DFT results

PBE0-D3(BJ) gives the gas-phase reaction Ru(iPr-amd)2(CO)2 → Ru(iPr-amd)(CO)2 + iPr-amd (iPr-amd: N,N'-diisopropylacetamidinato) a shortest Ru-N distance to the leaving ligand in the reactant of 2.091 Å, a longest Ru-N contact to the leaving ligand before dissociation, in the reactant of 2.142 Å, a total Wiberg-Mayer bond order to the leaving ligand of 0.82, an atoms-in-molecules (AIM) charge on the leaving ligand in the reactant of -0.42 e and an electronic dissociation energy to unrelaxed fragments of 448 kJ mol⁻¹.